Calculated properties

C on Si's site next to interstitial Li in α-quartz SiO2 [P3221] (charge -1) was studied in r2SCAN meta-GGA, where its net Bader charge of one oxygen atom located 4.0 Å from the centre of the defect equals -1.63 e, its net Bader charge of one oxygen atom located 4.2 Å from the centre of the defect equals -1.63 e, its net Bader charge of one silicon atom located 4.2 Å from the centre of the defect equals 3.23 e, its net Bader charge of one oxygen atom located 4.4 Å from the centre of the defect equals -1.62 e, its net Bader charge of one oxygen atom located 4.6 Å from the centre of the defect equals -1.62 e and its net Bader charge of one silicon atom located 4.7 Å from the centre of the defect equals 3.23 e.
Within HSE06 hybrid DFT, a Si atom (bonded to 1 H at 1.48 Å and 3 Si at 2.31 to 2.35 Å; bonded to the added H; 2.0 Å into the Si from the interface) at N on Si's site with added H (charge 0; 3.5 Å into the Si from the interface) in a stack of SiO2/Si(001) (remark: one small model of the interface) is found to have a net charge on Si from ground-state IAO population analysis of -0.01 e.
A Ga atom (bonded to 4 O; 3.98 Å from the defect) at an O vacancy holding one H (charge +1; as H on metal; the missing O was bonded to 1 In, 1 Ga and 1 Zn; nearest metals Zn at 1.9 Å, In at 2.1 Å, Ga at 2.7 Å, Zn at 3.4 Å and Zn at 3.4 Å) in reduced-density amorphous InGaZnO4 (ρ = 5.53 g cm⁻³) was studied in r2SCAN meta-GGA (remark: not checked against measurements; a learned potential made the glass; includes a lasting rearrangement of the glass; without the cell's charged background, about 0.2 eV higher per unit of positive charge; with the core hole its sign may differ), where its initial-state contribution to the Ga 1s binding energy shift from the average over Ga atoms in the defect-free film equals -0.25 eV and its initial-state gallium 1s core-electron binding energy minus that of the same atom without the defect equals -0.10 eV.
Within r2SCAN ΔSCF on r2SCAN+rVV10 geometries, an F atom (bonded to C, and to Hf of the surface) of intact adsorbed hexafluoroacetylacetone (enol) on clean (-111) face of HfO2 in the monoclinic phase (surface concentration Γ = 0.76 nm⁻²) (remark: not checked against measurements; at best metastable, as a reacted form is lower) is found to have a ΔBE(F 1s) relative to F in gas-phase hfacH with F–C bond length 1.32 Å of -1.46 eV, an initial-state part of the F 1s shift (relative to F bonded to C in gaseous Hhfac, 1.32 Å from its heavy neighbour) of 0.05 eV and a final-state (screening) part of the F 1s shift (relative to F bonded to C in gaseous Hhfac, 1.32 Å from its heavy neighbour) of -1.51 eV.
a free pair of neutral cadmium and rhenium atoms (lowest-lying state found, taken as positive with the positive pole at Re) was studied in scalar-relativistic r2SCAN, where its net electric dipole at a pair distance of 0.4 Å equals -0.44 D, its net electric dipole at a pair distance of 0.45 Å equals 1.96 D, its net electric dipole at a pair distance of 0.5 Å equals 2.19 D, its net electric dipole at a pair distance of 0.6 Å equals 0.48 D, its net electric dipole at a pair distance of 0.7 Å equals 1.42 D and its net electric dipole at a pair distance of 0.8 Å equals 0.77 D.
Within r2SCAN+rVV10, AlN(10-10), starting from the clean surface, with 3.2 N per nm² each exchanged for 3 Br (0.93 nm² supercell) (remark: a rebuilt layer, which a real surface needn't reach) is found to have a shift of the vacuum level from the unmodified surface, relative to the potential deep in the slab of 1.12 eV.
Within scalar-relativistic CCSD(T), a free pair of neutral sodium and hafnium atoms (lowest state found, E(AB) − E(A) − E(B)) (remark: not checked against measurements) is found to have an interaction energy ΔE_int at 0.25 Å of 7562.1 eV, an interaction energy ΔE_int at 0.3 Å of 4842.0 eV, an interaction energy ΔE_int at 0.35 Å of 3203.3 eV, an interaction energy ΔE_int at 0.4 Å of 2208.9 eV, an interaction energy ΔE_int at 0.45 Å of 1574.4 eV and an interaction energy ΔE_int at 0.5 Å of 1145.1 eV.
An Y atom occupying a Ti lattice site in tetragonal barium titanate [P4mm] (Δμi = 0 for all elements, relative to the elemental phases) was studied in rev-vdW-DF2 with HSE06 band edges (remark: the perfect host is probably unstable at 0 K; not checked against measurements), where its defect formation energy with EF halfway between the VBM and CBM equals 0.93 eV and its thermodynamically stable charge state at EF = E_VBM + Eg/2 equals -1 e.
S-substituted monoclinic ZrO2(-111) (3.0 O/nm² replaced, initially bare surface) (1.33 nm² supercell) was studied in HSE06//r2SCAN+rVV10, where its vacuum-referenced VBM of the slab's upper half equals -6.71 eV and its conduction band minimum of the slab's upper half relative to vacuum equals -3.38 eV.
Within HSE06 ΔSCF on r2SCAN+rVV10 geometries, a surface Al atom (bonded to 5 O; 1.5 Å below the adsorbate-free surface's top heavy atom) beside intact adsorbed MoF6 on pristine α-Al2O3(0001) (surface concentration Γ = 0.73 nm⁻²) (remark: its lab check passed, but had no case like this; partly dissociated, with a bond stretched by over 18%; its calibration, in a metal, may not carry over; at best metastable, as a reacted form is lower; a bond of the surface opens) is found to have a binding energy Eb of the aluminum 2p3/2 level with respect to the vacuum level of the surface without adsorbates (calibrated to one measured line) of 78.82 eV.
the gas-phase dissociative electron attachment e⁻ + MgEtCl → MgCl⁻ + C2H5 was studied in B2GP-PLYP-D3(BJ)//ωB97X-D3(BJ) (remark: not checked against measurements), where its thermodynamic energy threshold E_thr at 0 K equals 0.85 eV.
Within r2SCAN meta-GGA, an O atom (neighbours Zn at 1.98 Å (which has 5 O), Zn at 2.03 Å (3 O), Ga at 2.05 Å (5 O), In at 2.09 Å (4 O); 2.38 Å from the defect) at an O vacancy holding one H (charge 0; as H on metal; the missing O was bonded to 1 In and 2 Zn; nearest metals In at 1.6 Å, Zn at 2.2 Å, Zn at 2.4 Å, Zn at 3.1 Å and Ga at 3.4 Å) in amorphous In-Ga-Zn oxide (In:Ga:Zn = 1:1:2) (remark: not checked against measurements; a learned potential made the glass; it may ionize in a larger cell; this form is never the stable one in HSE06) is found to have a ¹⁷O isotropic hfcc of -46.1 MHz, a principal ¹⁷O HFCC (smallest in magnitude) of -30.4 MHz, a ¹⁷O hyperfine tensor eigenvalue of second-largest magnitude of -30.6 MHz and a principal ¹⁷O HFCC (largest in magnitude) of -77.3 MHz.